Zn(OSiH3)⁻ formation by electron attachment to gas-phase ZnCl(OSiH3) with loss of a neutral chlorine atom; ωB97M-V//ωB97X-D3(BJ) (remark: not checked against measurements); thermodynamic energy threshold E_thr at 0 K: 2.36 eV
the gas-phase ion-pair formation e⁻ + RuOBr → RuBr⁺ + O⁻ + e⁻; PBE0-D3(BJ)//ωB97X-D3(BJ) (remark: not checked against measurements; a ground state's spin is unsure); thermodynamic energy threshold E_thr at 0 K: 11.22 eV
electron ionization of gaseous MgBr(OH) with neutral loss of MgBr to leave OH⁺ and 2 free electrons; PBE0-D3(BJ)//ωB97X-D3(BJ) (remark: not checked against measurements); thermodynamic energy threshold E_thr at 0 K: 17.31 eV
the gas-phase ion-pair formation e⁻ + IrO(OH)2 → IrO(OH)⁺ + OH⁻ + e⁻; CCSD(T)//ωB97X-D3(BJ) (remark: not checked against measurements); thermodynamic energy threshold E_thr at 0 K: 10.72 eV
ion-pair dissociation channel e⁻ + CF3SF5 → SF4CF3⁺ + F⁻ + e⁻ (gas phase, cation as loosely bound fragments), parent molecule: trifluoromethylsulfur pentafluoride; PBE0-D3(BJ)//ωB97X-D3(BJ) (remark: not checked against measurements); thermodynamic energy threshold E_thr at 0 K: 7.80 eV
the gas-phase dissociative electron attachment e⁻ + ReO2F2 → ReOF2 + O⁻; CCSD(T)//ωB97X-D3(BJ) (remark: not checked against measurements; some of this molecule's thresholds have a large triples correction); thermodynamic energy threshold E_thr at 0 K: 4.25 eV
gas-phase dissociative electron attachment e⁻ + Ru(allyl)Cl(CO) → Ru(allyl)(CO)⁻ + Cl; B2GP-PLYP-D3(BJ)//ωB97X-D3(BJ) (remark: not checked against measurements; a ground state's spin is unsure); thermodynamic energy threshold E_thr at 0 K: 2.70 eV
gas-phase dissociative electron attachment e⁻ + Hf(OMe)4(CO) → Hf(OMe)3(CO) + OCH3⁻; PBE0-D3(BJ)//ωB97X-D3(BJ) (remark: not checked against measurements); thermodynamic energy threshold E_thr at 0 K: 2.72 eV
gas-phase dissociative electron attachment e⁻ + Ru(allyl)Br → Ru(allyl)⁻ + Br; PBE0-D3(BJ)//ωB97X-D3(BJ) (remark: not checked against measurements; a ground state's spin is unsure; lacks the spin-orbit correction); thermodynamic energy threshold E_thr at 0 K: 3.45 eV
electron-impact ion-pair formation from gas-phase BH(OH)2 giving B(OH)2⁺ and H⁻; PBE0-D3(BJ)//ωB97X-D3(BJ) (remark: not checked against measurements); thermodynamic energy threshold E_thr at 0 K: 10.60 eV
gas-phase dissociative electron attachment e⁻ + AsH2Me → AsH2 + CH3⁻; B2GP-PLYP-D3(BJ)//ωB97X-D3(BJ) (remark: not checked against measurements); thermodynamic energy threshold E_thr at 0 K: 2.63 eV
reaction PH(SiH3)(g) + e⁻ → PH⁻(g) + SiH3(g); B2GP-PLYP-D3(BJ)//ωB97X-D3(BJ) (remark: not checked against measurements); thermodynamic energy threshold E_thr at 0 K: 1.88 eV
AlH2⁻ formation by electron attachment to gas-phase AlH2I with loss of a neutral iodine atom; r²SCAN-D4//ωB97X-D3(BJ) (remark: not checked against measurements); thermodynamic energy threshold E_thr at 0 K: 2.62 eV
reaction Sn(NH2)3(g) + e⁻ → Sn(NH2)2⁻(g) + NH2(g); CCSD(T)//ωB97X-D3(BJ) (remark: not checked against measurements); thermodynamic energy threshold E_thr at 0 K: 1.10 eV
dissociative electron attachment to gas-phase TaH2F yielding H⁻ and TaHF; CCSD(T)//ωB97X-D3(BJ) (remark: not checked against measurements; a ground state's spin is unsure); thermodynamic energy threshold E_thr at 0 K: 2.58 eV
gas-phase dissociative electron attachment e⁻ + TiF4(SMe2) → TiF3(SMe2)⁻ (as loosely held pieces) + F; PBE0-D3(BJ)//ωB97X-D3(BJ) (remark: not checked against measurements); thermodynamic energy threshold E_thr at 0 K: 4.93 eV
dissociative electron attachment to gas-phase IrO2I yielding I⁻ and IrO2; PBE0-D3(BJ)//ωB97X-D3(BJ) (remark: not checked against measurements); thermodynamic energy threshold E_thr at 0 K: -0.34 eV
gas-phase dissociative ionization e⁻ + AlH(OEt) → Al(OEt)⁺ + H + 2 e⁻; B2GP-PLYP-D3(BJ)//ωB97X-D3(BJ) (remark: not checked against measurements); thermodynamic energy threshold E_thr at 0 K: 9.94 eV
the gas-phase ion-pair formation e⁻ + (CF3)2CO → CF3C(O)CF2⁺ + F⁻ + e⁻, parent molecule: hexafluoroacetone; ωB97M-V//ωB97X-D3(BJ) (remark: not checked against measurements); thermodynamic energy threshold E_thr at 0 K: 10.87 eV
electron ionization of gaseous AsH2(CF3) with neutral loss of AsH2 to leave CF3⁺ and 2 free electrons; r²SCAN-D4//ωB97X-D3(BJ) (remark: not checked against measurements); thermodynamic energy threshold E_thr at 0 K: 11.65 eV
gas-phase ion-pair formation e⁻ + SnMe3(SMe) → SnMe2(SMe)⁺ + CH3⁻ + e⁻; PBE0-D3(BJ)//ωB97X-D3(BJ) (remark: not checked against measurements); thermodynamic energy threshold E_thr at 0 K: 9.15 eV
the gas-phase dissociative ionization e⁻ + CH2SH → CH2⁺ + SH + 2 e⁻, parent molecule: sulfanylmethyl radical; PBE0-D3(BJ)//ωB97X-D3(BJ) (remark: not checked against measurements); thermodynamic energy threshold E_thr at 0 K: 14.35 eV
gas-phase dipolar dissociation e⁻ + GeO → Ge⁺ + O⁻ + e⁻; CCSD(T)//ωB97X-D3(BJ) (remark: not checked against measurements); thermodynamic energy threshold E_thr at 0 K: 13.20 eV
gas-phase ion-pair formation e⁻ + GeH2(CF3) → GeH2⁺ (as loosely held pieces) + CF3⁻ + e⁻; CCSD(T)//ωB97X-D3(BJ) (remark: not checked against measurements); thermodynamic energy threshold E_thr at 0 K: 9.21 eV